First-principles data

formula; symmetry; system; method; remark; result
otherwise H-covered Si(001)-2×1; -; band of the antisymmetric Ge-H stretch of GeH3 bonded to Ge (2 modes per cell) at the reacting site before the step GeH3* → GeH* + H2(g) (at the two atoms of one dimer (Ge-GeH3 and Ge-H)), 2.4 nm² cell; GGA-PBEsol; not checked against measurements; IR band intensity per simulation cell (electric field along the surface normal) 9.9 km/mol
AlN; P63mc; interstitial He at the I2 stacking fault on (0001), charge 0; r²SCAN; -; "helium Bader net charge at the most energetically favourable site within the fault -0.12 e; nearest-neighbor distance of He at the most stable fault site 1.922 Å; net atomic charge of He from Bader analysis, far from the fault -0.11 e; shortest interatomic distance to He at a site far from the fault 1.992 Å; relaxation volume at a bulk-like site far from the fault plane 3.1 Å³"
gas-phase reaction SeMe(iPr) → SeMe + iPr; -; -; a collision-limit estimate on ωB97M(2)//PBE0-D3(BJ); not checked against measurements; "log10(k∞,max/s⁻¹) at 200 °C -9.5; log10(k∞,max/s⁻¹) at 300 °C -4.5; log10(k∞,max/s⁻¹) at 400 °C -1.1"
hydroxylated m-HfO2(-111) with terminal and bridging OH coverages of 2.3 and 2.3 nm⁻²; -; "surface Hf atom (bonded to 6 O, and to O of the adsorbate; 1.5 Å below the adsorbate-free surface's top heavy atom) beside intact adsorbed Hf(MeCp)2Me(OMe), adsorbed at an areal density of 0.76/nm²"; r²SCAN ΔSCF on r²SCAN+rVV10 geometries; "its lab check passed, but had no case like this; less sure for a transition metal in a compound"; "binding energy offset of the hafnium 4f7/2 photoemission peak from the substrate's own peak 0.09 eV; initial-state Hf 4f7/2 chemical shift referenced to the substrate signal 0.05 eV; core-hole screening contribution to the Hf 4f7/2 BE shift relative to the substrate signal 0.04 eV"
gaseous Mn(CO)2⁻; -; triplet, anion of: dicarbonylmanganese; ωB97X-D3(BJ); a ground state's spin is unsure; "ZPE correction 0.377 eV; smallest harmonic wavenumber 70 cm^-1; maximum harmonic wavenumber ν̃_max 1876 cm^-1"
Mo(CO)6/α-cristobalite SiO2(101), single-silanol density 4.9 nm⁻²; -; molecular adsorption, coverage 0.61 nm⁻²; r²SCAN+rVV10; -; "adsorbate charge state from Bader charge analysis (net charge, electron gain negative) -0.01 e; vacuum-level change caused by the adsorbate 0.02 eV"
amorphous WO3 with 4.1 OH per nm² (a model of tungsten's native oxide); -; tricarbonyl(2,3-dimethylbutadiene)ruthenium adsorbed, 1.46 nm² cell; transition-state theory on HSE06-D3(BJ)//r²SCAN+rVV10; "not checked against measurements; one patch of a glass that a learned potential made"; "molecular desorption activation energy from the local Arrhenius slope at 250 °C 0.59 eV; log10 k_des (k_des in s⁻¹) for desorption of the intact molecule at 150 °C 11.2; log10 k_des (k_des in s⁻¹) for desorption of the intact molecule at 250 °C 12.6"
wurtzite AlN with Mg on 16.7% of the cation sites and Ti on 16.7% of the cation sites; -; (0001) film at -3% biaxial strain, one quasi-random Al32Mg8Ti8N48 cell, single domain; r²SCAN; not checked against measurements; "e33 1.04 C/m²; e31 -0.70 C/m²; e15 -0.43 C/m²; e31,f -1.07 C/m²"
the gas-phase reaction H2O + SiCl(OSiH3)3 → HCl + Si(OH)(OSiH3)3; -; "second reactant: a molecular model of a chloride; surface modeled: silica"; PW6B95-D3(BJ)//ωB97X-D3(BJ); not checked against measurements; enthalpy change of the reaction at 298 K -12.2 kJ/mol
rutile TiO2; No. 136; hydrogen interstitial, charge 0, spin 1/2, about C1 symmetry, nucleus: O with 3 Ti at 1.89 to 2.05 Å, 2.05 Å from the atom with the most spin; DD-PBE0 on HSE06 geometries; the sign means little, as η is near 1; ¹⁷O nuclear quadrupole coupling e²Qq/h 1.31 MHz
gaseous InHEt2; -; name: diethylhydridoindium; binary-encounter-Bethe (BEB) theory on Hartree-Fock orbitals with an ωB97M-V threshold; not checked against measurements; "Maxwellian electron-impact ionization rate coefficient at T_e = 2 eV 5e-16 m³/s; Maxwellian electron-impact ionization rate coefficient at T_e = 3 eV 3.6e-15 m³/s; Maxwellian electron-impact ionization rate coefficient at T_e = 5 eV 2.2e-14 m³/s; Maxwellian electron-impact ionization rate coefficient at T_e = 10 eV 1.1e-13 m³/s"
gas-phase ion-pair formation e⁻ + isoprene → CH2CHCCH2⁺ + CH3⁻ + e⁻; -; parent molecule: 2-methyl-1,3-butadiene; PBE0-D3(BJ)//ωB97X-D3(BJ); not checked against measurements; thermochemical reaction threshold ΔE(0 K) 11.36 eV
the bcc Mo(110) / 28.4 O atoms per nm² / fcc Cu(111) junction; -; listed from the bottom up, matched at 11:14 surface cells, strained by up to 1.7%, each crystal's close-packed rows turned from the last one's by 4°; r²SCAN; "this method missed its lab check; an idealized interface; the parted faces rebuild"; interface-stack work of separation, weakest plane 0.57 J m-2
Mo; No. 229; Rh_Mo at the (112) CTB; r²SCAN; not checked against measurements; "segregation energy at the site closest to the fault plane (negative = bound) -0.523 eV; segregation energy at the lowest-energy site near the fault (negative = bound) -0.572 eV"
bare Cu(111) surface; -; "surface Cu atom (bonded to 9 Cu, and to Ta of the adsorbate; level with the adsorbate-free surface's top heavy atom) beside intact adsorbed TaF5, adsorbed at an areal density of 1.14/nm²"; r²SCAN+rVV10; -; "Cu-Cu bond length (min) 2.47 Å; maximum Cu–Cu bond length 2.53 Å; Cu(surface)-Ta(adsorbate) bond distance 2.95 Å"
NO on Ir(211); -; -; detailed balance with unit sticking on optB88-vdW//rev-vdW-DF2; the same calculation in rev-vdW-DF2 missed its lab check on binding energies; "desorption rate constant at 200 °C, log10(k/s⁻¹) -13.4; desorption rate constant at 300 °C, log10(k/s⁻¹) -8.3; desorption rate constant at 400 °C, log10(k/s⁻¹) -4.8"
amorphous Si3N4 with 4.3 NH2 and 4.3 NH per nm²; -; "(ethylcyclopentadienyl)(pyrrolyl)ruthenium adsorbed on a full inhibitor layer of acetic acid (bound by AcOH + NH2* → C2H3O2* + NH3; 4.3 per nm²), 1.16 nm² cell, gas at 10 Pa"; transition-state theory on HSE06-D3(BJ)//r²SCAN+rVV10; "not checked against measurements; one patch of a glass that a learned potential made; the slab has a lower form; with estimated vibrations"; log10 of the fractional coverage of physisorbed or chemisorbed intact molecules in equilibrium with the gas at 250 °C, not counting reactions -6.2
I elimination from adsorbed cyclo[CH(SiI)CHCHCHCH] to adsorbed cyclo[CH(Si)CHCHCHCH] plus adsorbed I on the Si-terminated TaSi2(10-12) surface; -; -; harmonic transition-state theory on optB88-vdW//rev-vdW-DF2; "the same calculation in rev-vdW-DF2 missed its lab check on barriers; the barrier may be too low, as DFT didn't follow the whole path"; "lg(k_fwd/s⁻¹) at 200 °C 10.9; lg(k_fwd/s⁻¹) at 300 °C 11.2; lg(k_fwd/s⁻¹) at 400 °C 11.3"
initially bare RuAl(110), after adsorbing 4.0 H per nm²; -; removal of one surface atom as AlH3(g), 1.00 nm² cell; RPBE//r²SCAN+rVV10; "not checked against measurements; an upper bound; its electronic state is in doubt; r2SCAN+rVV10's magnetism here may be an artefact"; lowest-energy removal cost among the sites examined, any ligands taken off the surface 6.05 eV
electron-induced heterolytic cleavage MoOClBr → MoOBr⁺ + Cl⁻ in the gas phase; -; -; CCSD(T)//ωB97X-D3(BJ); "not checked against measurements; some of this molecule's thresholds have a large triples correction"; thermochemical reaction threshold ΔE(0 K) 9.07 eV
interstitial H at the Σ3 (112)[1-10] symmetric tilt grain boundary in L12 Al3Sc; -; 1.22 solute atoms per nm²; PBEsol + Landauer transport; "the same calculation in r2SCAN missed its lab check on pure metals' clean boundaries; may not be converged"; "solute contribution to the specific grain boundary resistance 0 fΩ m²; area-specific resistance 1.74 fΩ m²; average electron reflection coefficient 49.5 %; Landauer conductance divided by cross-sectional area 0.2851 ×10¹⁵ S/m²"
ZnO; -; defect pair of substitutional silicon on the zinc site and a vacant zinc site, lowest-energy configuration for each charge state; DD-r²SCAN; not checked against measurements; "algebraically smallest eigenvalue of P_ij, the elastic dipole tensor, in the +2 charge state with E_F at the valence-band edge (positive if the crystal expands) 2.0 eV; intermediate principal double-force moment of the defect (elastic dipole, positive = expansive), charge +2, Fermi level at the top of the valence band 3.8 eV; largest principal value of the elastic dipole tensor in charge state +2 with the Fermi level at the VBM (positive for lattice expansion) 5.8 eV"
Li and Ta co-doped wurtzite AlN (12.5% and 12.5% of cation sites, respectively); -; unstressed single-domain crystal, disorder represented by a single Al36Li6Ta6N48 quasirandom cell; r²SCAN+rVV10; the gap is narrow, which makes responses unsure; "clamped-ion contribution to the piezoelectric constant e33 -0.29 C/m²; internal-strain term of e33 2.26 C/m²; clamped-ion elastic constant C33 412 GPa"
isolated neutral Al–Br atom pair; -; head-on impact, CM-frame energies, lowest electronic state obtained; scalar-relativistic LDA; not checked against measurements; "minimum approach distance at an energy of 1 eV 1.642 Å; minimum approach distance at an energy of 3 eV 1.584 Å; minimum approach distance at an energy of 10 eV 1.447 Å; minimum approach distance at an energy of 30 eV 1.242 Å; minimum approach distance at an energy of 100 eV 0.949 Å; minimum approach distance at an energy of 300 eV 0.707 Å"
isolated neutral Mo–Sb atom pair; -; pair energy minus the sum of the isolated-atom energies, lowest state found; scalar-relativistic ωB97M-V; not checked against measurements; "interaction energy at a separation of 0.35 Å 8404.2 eV; interaction energy at a separation of 0.4 Å 5766.0 eV; interaction energy at a separation of 0.45 Å 4135.2 eV; interaction energy at a separation of 0.5 Å 3072.1 eV; interaction energy at a separation of 0.6 Å 1768.0 eV; interaction energy at a separation of 0.7 Å 1025.5 eV"
isolated neutral Zr–Bi atom pair; -; different orbitals for different spins, lowest state found; scalar-relativistic r²SCAN; -; "net number of unpaired electrons at 0.8 Å 1; net number of unpaired electrons at 0.9 Å 1; net number of unpaired electrons at 1 Å 1; net number of unpaired electrons at 1.1 Å 1; net number of unpaired electrons at 1.3 Å 3; net number of unpaired electrons at 1.4 Å 3"
reaction SiBr* → Br* + Si* on Si-terminated TiSi(210) (axes b < c < a); -; -; harmonic transition-state theory on optB88-vdW//rev-vdW-DF2; the same calculation in rev-vdW-DF2 missed its lab check on barriers; "lg(k_fwd/s⁻¹) at 200 °C 11.8; lg(k_fwd/s⁻¹) at 300 °C 12.0; lg(k_fwd/s⁻¹) at 400 °C 12.1; common logarithm of the rate constant of the back reaction in s⁻¹ per site, at 300 °C and unit coverages 9.5"
amorphous In-Ga-Zn oxide (In:Ga:Zn = 10:1:1); -; "O atom (bonded to 4 In; 3.56 Å from the defect) at an O vacancy holding one H (charge +1; as H on metal; the missing O was bonded to 4 In; nearest metals In at 2.2 Å, In at 2.2 Å, In at 2.5 Å, In at 3.1 Å and Zn at 3.4 Å)"; LAK on r²SCAN geometries; "such values missed their lab check; a learned potential made the glass; the sign means little, as η is near 1"; ¹⁷O C_Q 2.06 MHz
amorphous InGaZnO4 quenched at 270 K/ps; -; "O atom (bonded to 1 In, 1 Ga and 1 Zn; 3.54 Å from the defect) at an O vacancy holding one H (charge +1; as H on metal; the missing O was bonded to 2 In, 1 Ga and 1 Zn; nearest metals Ga at 1.8 Å, Zn at 2.2 Å, In at 2.6 Å, In at 2.8 Å and Ga at 3.3 Å)"; r²SCAN; "such values missed their lab check; a learned potential made the glass"; "¹⁷O C_Q 5.20 MHz; EFG tensor asymmetry 0.40"
the gas-phase dissociation GeHMeCl2 → GeHMeCl + Cl; -; -; ωB97M-V//ωB97X-D3(BJ); not checked against measurements; ΔE_diss(0 K) 4.18 eV
gas-phase electron-impact dissociative ionization e + ZnFI → ZnI⁺ + F + 2e; -; -; ωB97M-V//ωB97X-D3(BJ); not checked against measurements; thermochemical reaction threshold ΔE(0 K) 13.38 eV
amorphous Al2O3 with 7.2 OH per nm²; -; butyl(dimethylamino)dimethylsilane adsorbed, 2.22 nm² cell, gas at 10 Pa; transition-state theory on r²SCAN+rVV10; "not checked against measurements; one patch of a glass that a learned potential made; the slab has a lower form"; log10 of the fractional coverage of physisorbed or chemisorbed intact molecules in equilibrium with the gas at 250 °C, not counting reactions -4.6